{"formula": "Ti12SnPb3", "sg": "Imm2", "xc": "vdW-DF-C09", "remark": "doubtful: it includes the strain energy of another functional's geometry", "mixing enthalpy with respect to Cmcm Ti3Sn and Cmcm Ti3Pb [meV atom⁻¹]": 0.539}
{"formula": "Ti12Sn3Pb", "sg": "Imm2", "xc": "vdW-DF-C09", "remark": "doubtful: it includes the strain energy of another functional's geometry", "mixing enthalpy with respect to Cmcm Ti3Sn and Cmcm Ti3Pb [meV atom⁻¹]": 0.638}